First-principles data

Within HSE, the Lu-Cu-In compound LuCu4In in F-43m (+3.6% biaxial strain in the (001) plane, other dimensions held) is found to have a computed E_gap of 0.00 eV.